{"compound": "ZrNi2Ga3", "space_group": "P6/mmm, hexagonal", "method": "r²SCAN", "density of states at the Fermi level [per eV per atom]": 0.36}
{"compound": "DyI2Cl", "space_group": "C2/m, monoclinic", "method": "r²SCAN+rVV10 shifted to the HSE06 gap", "589 nm refractive index for polarization 46° off the c-axis": 1.98, "refractive index along the b axis at 589 nm": 2.00, "refractive index at 589 nm for light polarized at 27° to a": 2.09}
{"compound": "C5H11CuN3O3", "space_group": "P-1, triclinic", "method": "r²SCAN+rVV10", "net spin moment [μB per atom]": 0.00}
{"compound": "Ga3O3N", "space_group": "P-6", "method": "r²SCAN", "ΔH_f [eV per atom]": -1.61}
{"compound": "Li4CeNp3S8", "space_group": "R-3m, rhombohedral", "method": "HSE", "computed VBM–CBM gap [eV]": 1.49}
{"compound": "LiSr2PuO6", "space_group": "P21/c, monoclinic", "method": "r²SCAN+U", "number of 6d electrons per plutonium atom in filled states": 1.7, "occupied Pu 6d band center relative to the valence band maximum [eV]": -3.20, "number of 5f electrons per plutonium atom in filled states": 4.7, "occupied Pu 5f band center relative to the valence band maximum [eV]": -1.81, "number of 2p electrons per oxygen atom in filled states": 4.8, "occupied O 2p band center relative to the valence band maximum [eV]": -1.88}
{"compound": "TlEu(CO3)2", "space_group": "C2/c, monoclinic", "method": "r²SCAN", "Bader partial charge averaged over Tl sites [e]": 0.85, "Bader partial charge averaged over Eu sites [e]": 2.20, "Bader partial charge averaged over C sites [e]": 2.36, "Bader partial charge averaged over O sites [e]": -1.30}
{"compound": "Y2MnHfO6", "space_group": "P21/c, monoclinic", "method": "r²SCAN+U", "C46 [GPa]": 5.3}
{"compound": "MnHAsO4·H2O", "space_group": "P21", "method": "r²SCAN+U+rVV10", "energy above the convex hull [meV atom⁻¹]": 5, "density [g/cc]": 3.36, "experiment": "MnHAsO4(H2O) (krautite, P21/c): density 3.274 g/cm³ (calculated from X-ray cell)"}
{"compound": "NbNi2TeSe2", "space_group": "P21/m", "method": "r²SCAN+rVV10", "cell volume per atom [Å³/atom]": 20.1}
{"compound": "NbGa3", "space_group": "I4/mmm, tetragonal", "method": "r²SCAN", "smallest gallium–gallium separation d_min [Å]": 2.68, "minimum Nb–Ga interatomic distance [Å]": 2.68}
{"compound": "K3PtIn3O8", "space_group": "R-3m", "method": "r²SCAN", "computed minimum vertical band gap in the presence of SOC [eV]": 2.52}
{"compound": "GdBiCu2O2S2", "space_group": "P4mm, tetragonal", "method": "HSE", "computed direct band gap [eV]": 1.74, "computed band gap including spin-orbit coupling [eV]": 1.48}
{"compound": "HfAu5", "space_group": "C2/m, monoclinic", "method": "r²SCAN", "C46 [GPa]": -15.4}
{"compound": "Na2FeSe2", "space_group": "Ibam", "method": "r²SCAN", "computed direct band gap [eV]": 1.34}
{"compound": "Y2SiAs", "space_group": "Cmcm, orthorhombic", "method": "r²SCAN", "elastic shear modulus [GPa]": 56.0, "modulus of elasticity [GPa]": 137, "Poisson's ratio ν": 0.23, "density [g/cc]": 4.98, "B [GPa]": 83.2, "Ranganathan–Ostoja-Starzewski anisotropy index": 0.60}